DFT results

r2SCAN gives an O atom (bonded to 4 In; 3.77 Å from the defect) (the lower in shift of 2 such) at an O vacancy with one H 4.3 Å away (charge -1; as H on metal; the missing O was bonded to 2 In and 1 Ga; the metals nearest to the vacant site are In at 1.8 Å, In at 2.0 Å, In at 2.2 Å, In at 2.3 Å and In at 3.8 Å) in amorphous indium gallium oxide with an atomic In:Ga ratio of 2:1 (remark: not checked against measurements; a learned potential made the glass; it may ionize in a larger cell; metals trap two of the electrons, and in HSE06 such forms are almost never as stable as charge +1; without the cell's charged background, about 0.2 eV higher per unit of positive charge; with the core hole its sign may differ) an initial-state O 1s binding-energy shift (relative to its element's mean in the defect-free film) of -0.09 eV and an initial-state O 1s binding-energy shift (relative to the same atom without the defect) of -0.14 eV.

r2SCAN predicts that an O atom (bonded to 1 In and 2 Ga; to 1 In and 3 Ga without the defect; 2.59 Å from the defect) at an O vacancy (charge +2; the missing O was bonded to 1 In and 3 Ga; nearest metals In at 2.0 Å, Ga at 2.3 Å, Ga at 2.3 Å, Ga at 2.6 Å and Ga at 3.4 Å) in amorphous In-Ga-Zn-O (In:Ga:Zn = 1:2:1) (remark: not checked against measurements; a learned potential made the glass; includes a lasting rearrangement of the glass; without the cell's charged background, about 0.2 eV higher per unit of positive charge; with the core hole its sign may differ) has an initial-state O 1s binding-energy shift (relative to its element's mean in the defect-free film) of 0.49 eV and an initial-state O 1s binding-energy shift (relative to the same atom without the defect) of 0.09 eV.

r2SCAN predicts that an O atom (bonded to 1 In and 2 Ga; 2.77 Å from the defect) at an O vacancy holding one H (charge +1; as H on metal; the missing O was bonded to 1 In and 2 Ga; nearest metals Ga at 1.7 Å, In at 2.2 Å, Ga at 2.4 Å, In at 3.2 Å and Ga at 3.6 Å) in amorphous indium gallium oxide with an atomic In:Ga ratio of 1:2 (remark: not checked against measurements; a learned potential made the glass; without the cell's charged background, about 0.2 eV higher per unit of positive charge; with the core hole its sign may differ) has an initial-state O 1s binding-energy shift (relative to its element's mean in the defect-free film) of 0.13 eV and an initial-state O 1s binding-energy shift (relative to the same atom without the defect) of 0.12 eV.

r2SCAN gives an O atom (bonded to 3 Ga; 3.77 Å from the defect) at an O vacancy holding one H (charge +1; as H on metal; the missing O was bonded to 3 Ga; nearest metals Ga at 1.9 Å, Ga at 2.0 Å, Ga at 2.3 Å, Ga at 3.4 Å and Ga at 3.4 Å) in amorphous gallium zinc oxide with an atomic Ga:Zn ratio of 5:1 (remark: not checked against measurements; a learned potential made the glass; without the cell's charged background, about 0.2 eV higher per unit of positive charge; with the core hole its sign may differ) an initial-state O 1s binding-energy shift (relative to its element's mean in the defect-free film) of -0.27 eV and an initial-state O 1s binding-energy shift (relative to the same atom without the defect) of -0.05 eV.

r2SCAN predicts that an O atom (bonded to 3 In and 1 Ga; 3.04 Å from the defect) at interstitial H (charge -1; as a hydroxyl; nearest metals Ga at 2.5 Å, In at 2.7 Å, Ga at 2.7 Å, In at 2.9 Å and Ga at 3.1 Å) in amorphous In-Ga-Zn-O (In:Ga:Zn = 3:1:1) (remark: not checked against measurements; a learned potential made the glass; it may ionize in a larger cell; metals trap two of the electrons, and in HSE06 such forms are almost never as stable as charge +1; includes a lasting rearrangement of the glass; without the cell's charged background, about 0.2 eV higher per unit of positive charge; with the core hole its sign may differ) has an initial-state O 1s binding-energy shift (relative to its element's mean in the defect-free film) of 0.00 eV and an initial-state O 1s binding-energy shift (relative to the same atom without the defect) of 0.36 eV.

r2SCAN predicts that an O atom (bonded to 3 In; 3.26 Å from the defect) at an O vacancy holding one H (charge +1; as H on metal; the missing O was bonded to 1 In, 1 Ga and 1 Zn; nearest metals Ga at 1.8 Å, Zn at 2.0 Å, In at 2.2 Å, In at 3.3 Å and In at 3.7 Å) in amorphous In-Ga-Zn-O (In:Ga:Zn = 10:1:1) (remark: not checked against measurements; a learned potential made the glass; the structure isn't a minimum in HSE06; without the cell's charged background, about 0.2 eV higher per unit of positive charge; with the core hole its sign may differ) has an initial-state O 1s binding-energy shift (relative to its element's mean in the defect-free film) of -0.64 eV and an initial-state O 1s binding-energy shift (relative to the same atom without the defect) of 0.14 eV.

r2SCAN predicts that an O atom (bonded to 1 In and 2 Ga; 2.97 Å from the defect) at interstitial H (charge -1; as H on metal; nearest metals Ga at 1.5 Å, In at 2.2 Å, Ga at 2.7 Å, Ga at 3.1 Å and Ga at 3.2 Å) in amorphous indium gallium oxide with an atomic In:Ga ratio of 1:5 (remark: not checked against measurements; a learned potential made the glass; usually not the lowest form at this charge; without the cell's charged background, about 0.2 eV higher per unit of positive charge; with the core hole its sign may differ) has an initial-state O 1s binding-energy shift (relative to its element's mean in the defect-free film) of 0.34 eV and an initial-state O 1s binding-energy shift (relative to the same atom without the defect) of 0.00 eV.

r2SCAN predicts that an O atom (bonded to 3 Ga; 2.65 Å from the defect) at an O vacancy holding two H (charge 0; as two H on metals; the missing O was bonded to 3 Ga; nearest metals Ga at 1.6 Å, Ga at 2.0 Å, Ga at 2.1 Å, Ga at 3.0 Å and Ga at 3.6 Å) in a-Ga<sub>2</sub>O<sub>3</sub> (remark: not checked against measurements; a learned potential made the glass; with the core hole its sign may differ) has an initial-state O 1s binding-energy shift (relative to its element's mean in the defect-free film) of 0.41 eV and an initial-state O 1s binding-energy shift (relative to the same atom without the defect) of 0.09 eV.

r2SCAN predicts that an O atom (bonded to 4 In; 3.96 Å from the defect) at interstitial H (charge -1; as H on metal; nearest metals Zn at 1.7 Å, In at 2.1 Å, In at 3.0 Å, Zn at 3.3 Å and In at 3.9 Å) in amorphous In-Zn oxide (In:Zn = 2:1) (remark: not checked against measurements; a learned potential made the glass; usually not the lowest form at this charge; without the cell's charged background, about 0.2 eV higher per unit of positive charge; with the core hole its sign may differ) has an initial-state O 1s binding-energy shift (relative to its element's mean in the defect-free film) of -0.09 eV and an initial-state O 1s binding-energy shift (relative to the same atom without the defect) of -0.07 eV.

r2SCAN predicts that an O atom (bonded to 2 Ga and 2 Zn; 2.99 Å from the defect) at interstitial H (charge +1; as a hydroxyl; nearest metals Zn at 2.2 Å, Zn at 2.5 Å, Ga at 2.7 Å, Zn at 2.7 Å and Ga at 2.8 Å) in amorphous Ga-Zn oxide (Ga:Zn = 1:1) (remark: not checked against measurements; a learned potential made the glass; includes a lasting rearrangement of the glass; without the cell's charged background, about 0.2 eV higher per unit of positive charge; with the core hole its sign may differ) has an initial-state O 1s binding-energy shift (relative to its element's mean in the defect-free film) of 0.58 eV and an initial-state O 1s binding-energy shift (relative to the same atom without the defect) of 0.15 eV.

r2SCAN predicts that an O atom (bonded to 1 In and 3 Zn; 3.61 Å from the defect) at interstitial H (charge -1; as a hydroxyl; nearest metals Zn at 2.5 Å, Zn at 2.6 Å, Zn at 2.7 Å, In at 2.9 Å and Zn at 3.2 Å) in amorphous indium zinc oxide with an atomic In:Zn ratio of 1:1 (remark: not checked against measurements; a learned potential made the glass; it may ionize in a larger cell; metals trap two of the electrons, and in HSE06 such forms are almost never as stable as charge +1; without the cell's charged background, about 0.2 eV higher per unit of positive charge; with the core hole its sign may differ) has an initial-state O 1s binding-energy shift (relative to its element's mean in the defect-free film) of 0.14 eV and an initial-state O 1s binding-energy shift (relative to the same atom without the defect) of 0.01 eV.

r2SCAN gives an O vacancy (charge 0) in low-density amorphous structure of InGaZnO<sub>4</sub> at 5.24 grams per cubic centimetre (remark: not checked against measurements; a learned potential made the glass; with the core hole its sign may differ; some sites aren't minima in HSE06; some sites include a lasting rearrangement of the glass) an initial-state O 1s binding-energy shift (averaged over the O within 4 Å of the defect, relative to the same atoms without it, mean over 33 sites) of -0.02 eV, an initial-state O 1s binding-energy shift (averaged over the O within 4 Å of the defect, relative to the same atoms without it, lowest of 33 sites) of -0.27 eV, an initial-state O 1s binding-energy shift (averaged over the O within 4 Å of the defect, relative to the same atoms without it, highest of 33 sites) of 0.14 eV and a scatter (1σ) of the initial-state O 1s binding-energy shift (among 33 sites, each averaged over the O within 4 Å of the defect, relative to the same atoms without it) of 0.11 eV.

r2SCAN gives an O atom (bonded to 2 In and 2 Ga; 2.86 Å from the defect) at an O vacancy holding two H (charge 0; as two H on metals; the missing O was bonded to 1 In and 2 Ga; nearest metals Ga at 1.8 Å, In at 2.2 Å, Ga at 2.4 Å, Ga at 3.4 Å and Ga at 3.8 Å) in amorphous In-Ga-Zn-O (In:Ga:Zn = 2:3:1) (remark: not checked against measurements; a learned potential made the glass; with the core hole its sign may differ) an initial-state O 1s binding-energy shift (relative to its element's mean in the defect-free film) of -0.12 eV and an initial-state O 1s binding-energy shift (relative to the same atom without the defect) of 0.01 eV.

r2SCAN predicts that an O atom (bonded to 4 Zn; 2.70 Å from the defect) at an O vacancy holding one H (charge -1; as H on metal; the missing O was bonded to 4 Zn; nearest metals Zn at 1.6 Å, Zn at 1.8 Å, Zn at 1.8 Å, Zn at 2.5 Å and Zn at 3.4 Å) in amorphous gallium zinc oxide with an atomic Ga:Zn ratio of 1:5 (remark: not checked against measurements; a learned potential made the glass; metals trap two of the electrons, and in HSE06 such forms are almost never as stable as charge +1; without the cell's charged background, about 0.2 eV higher per unit of positive charge; with the core hole its sign may differ) has an initial-state O 1s binding-energy shift (relative to its element's mean in the defect-free film) of 0.29 eV and an initial-state O 1s binding-energy shift (relative to the same atom without the defect) of 0.10 eV.

r2SCAN predicts that an O atom (bonded to 4 In; 2.74 Å from the defect) at an O vacancy (charge +2; the missing O was bonded to 3 In; nearest metals In at 2.5 Å, In at 2.6 Å, In at 2.9 Å, Ga at 3.1 Å and In at 3.2 Å) in amorphous indium gallium oxide with an atomic In:Ga ratio of 3:1 (remark: not checked against measurements; a learned potential made the glass; includes a lasting rearrangement of the glass; without the cell's charged background, about 0.2 eV higher per unit of positive charge; with the core hole its sign may differ) has an initial-state O 1s binding-energy shift (relative to its element's mean in the defect-free film) of 0.94 eV and an initial-state O 1s binding-energy shift (relative to the same atom without the defect) of 0.28 eV.

r2SCAN predicts that an O atom (bonded to 1 In, 1 Ga and 2 Zn; 3.26 Å from the defect) at an O vacancy with one H 2.6 Å away (charge -1; as H on metal; the missing O was bonded to 3 In and 1 Zn; the metals nearest to the vacant site are In at 1.8 Å, Zn at 2.3 Å, In at 2.3 Å, In at 2.6 Å and Zn at 2.8 Å) in amorphous In-Ga-Zn-O (In:Ga:Zn = 2:1:3) (remark: not checked against measurements; a learned potential made the glass; it may ionize in a larger cell; metals trap two of the electrons, and in HSE06 such forms are almost never as stable as charge +1; without the cell's charged background, about 0.2 eV higher per unit of positive charge; with the core hole its sign may differ) has an initial-state O 1s binding-energy shift (relative to its element's mean in the defect-free film) of -0.12 eV and an initial-state O 1s binding-energy shift (relative to the same atom without the defect) of 0.14 eV.

r2SCAN predicts that an O atom (of a hydroxyl; neighbours Zn at 2.07 Å (which has 4 O), In at 2.22 Å (6 O), In at 2.35 Å (6 O); H at 1.016 Å; 1.02 Å from the defect) at interstitial H (charge -1; as a hydroxyl; nearest metals Zn at 2.2 Å, Zn at 2.4 Å, In at 2.5 Å, Zn at 2.7 Å and In at 2.7 Å) in amorphous In-Ga-Zn-O (In:Ga:Zn = 5:1:6) (remark: not checked against measurements; a learned potential made the glass; it may ionize in a larger cell; metals trap two of the electrons, and in HSE06 such forms are almost never as stable as charge +1; without the cell's charged background, about 0.2 eV higher per unit of positive charge; with the core hole its sign may differ) has an initial-state O 1s binding-energy shift (relative to its element's mean in the defect-free film) of 0.69 eV and an initial-state O 1s binding-energy shift (relative to the same atom without the defect) of 1.07 eV.

r2SCAN gives an O atom (bonded to 2 In and 1 Zn; 3.86 Å from the defect) at two interstitial H from a split H2 (charge 0; as one H on metal and a hydroxyl; the metals nearest to either H are In at 1.8 Å, Zn at 2.3 Å, Zn at 2.4 Å, In at 2.8 Å and In at 2.8 Å) in amorphous indium zinc oxide with an atomic In:Zn ratio of 5:1 (remark: not checked against measurements; a learned potential made the glass; with the core hole its sign may differ) an initial-state O 1s binding-energy shift (relative to its element's mean in the defect-free film) of -0.57 eV and an initial-state O 1s binding-energy shift (relative to the same atom without the defect) of -0.15 eV.

r2SCAN gives an O atom (bonded to 2 In, 1 Ga and 1 Zn; 3.68 Å from the defect) at interstitial H (charge +1; as a hydroxyl; nearest metals Zn at 2.4 Å, In at 2.5 Å, Zn at 2.5 Å, Ga at 2.6 Å and Zn at 2.7 Å) in amorphous In-Ga-Zn-O (In:Ga:Zn = 3:2:1) (remark: not checked against measurements; a learned potential made the glass; without the cell's charged background, about 0.2 eV higher per unit of positive charge; with the core hole its sign may differ) an initial-state O 1s binding-energy shift (relative to its element's mean in the defect-free film) of 0.84 eV and an initial-state O 1s binding-energy shift (relative to the same atom without the defect) of 0.15 eV.

r2SCAN predicts that an O atom (of a hydroxyl; neighbours Zn at 2.05 Å (which has 4 O), Ga at 2.19 Å (5 O), Zn at 2.19 Å (5 O); H at 0.968 Å; 0.97 Å from the defect) at interstitial H (charge -1; as a hydroxyl; nearest metals Zn at 2.5 Å, Zn at 2.6 Å, Ga at 2.7 Å, Zn at 2.7 Å and Ga at 2.7 Å) in amorphous gallium zinc oxide with an atomic Ga:Zn ratio of 1:2 (remark: not checked against measurements; a learned potential made the glass; metals trap two of the electrons, and in HSE06 such forms are almost never as stable as charge +1; includes a lasting rearrangement of the glass; without the cell's charged background, about 0.2 eV higher per unit of positive charge; with the core hole its sign may differ) has an initial-state O 1s binding-energy shift (relative to its element's mean in the defect-free film) of 0.67 eV and an initial-state O 1s binding-energy shift (relative to the same atom without the defect) of 0.80 eV.

r2SCAN predicts that an O atom (bonded to 2 Ga and 1 Zn; 2.87 Å from the defect) at an O vacancy (charge 0; the missing O was bonded to 1 Ga and 2 Zn; nearest metals Zn at 1.5 Å, Ga at 1.7 Å, Zn at 1.9 Å, Ga at 3.2 Å and In at 3.6 Å) in amorphous In-Ga-Zn oxide (In:Ga:Zn = 1:4:1) (remark: not checked against measurements; a learned potential made the glass; includes a lasting rearrangement of the glass; with the core hole its sign may differ) has an initial-state O 1s binding-energy shift (relative to its element's mean in the defect-free film) of 0.46 eV and an initial-state O 1s binding-energy shift (relative to the same atom without the defect) of 0.61 eV.

r2SCAN gives an O atom (bonded to 2 Ga and 1 Zn; 3.68 Å from the defect) at interstitial H (charge +1; as a hydroxyl; nearest metals Ga at 2.5 Å, Zn at 2.6 Å, Ga at 3.2 Å, Zn at 3.3 Å and Ga at 3.3 Å) in amorphous gallium zinc oxide with an atomic Ga:Zn ratio of 2:1 (remark: not checked against measurements; a learned potential made the glass; includes a lasting rearrangement of the glass; without the cell's charged background, about 0.2 eV higher per unit of positive charge; with the core hole its sign may differ) an initial-state O 1s binding-energy shift (relative to its element's mean in the defect-free film) of 0.60 eV and an initial-state O 1s binding-energy shift (relative to the same atom without the defect) of 0.02 eV.

r2SCAN gives an O atom (of a hydroxyl; neighbours Zn at 1.99 Å (which has 4 O), Zn at 2.01 Å (4 O), Zn at 2.04 Å (4 O); H at 0.971 Å; 0.97 Å from the defect) at interstitial H (charge +1; as a hydroxyl; nearest metals Zn at 2.5 Å, Zn at 2.5 Å, Zn at 2.6 Å, Ga at 3.1 Å and In at 3.6 Å) in amorphous In-Ga-Zn-O (In:Ga:Zn = 1:3:6) (remark: not checked against measurements; a learned potential made the glass; includes a lasting rearrangement of the glass; without the cell's charged background, about 0.2 eV higher per unit of positive charge; with the core hole its sign may differ) an initial-state O 1s binding-energy shift (relative to its element's mean in the defect-free film) of 1.30 eV and an initial-state O 1s binding-energy shift (relative to the same atom without the defect) of 1.53 eV.

r2SCAN gives an O atom (bonded to 4 Zn; 3.06 Å from the defect) at an O vacancy (charge +2; the missing O was bonded to 4 Zn; nearest metals Zn at 2.0 Å, Zn at 2.1 Å, Zn at 2.3 Å, Zn at 2.5 Å and Zn at 3.3 Å) in amorphous indium zinc oxide with an atomic In:Zn ratio of 1:5 (remark: not checked against measurements; a learned potential made the glass; includes a lasting rearrangement of the glass; without the cell's charged background, about 0.2 eV higher per unit of positive charge; with the core hole its sign may differ) an initial-state O 1s binding-energy shift (relative to its element's mean in the defect-free film) of 0.31 eV and an initial-state O 1s binding-energy shift (relative to the same atom without the defect) of 0.15 eV.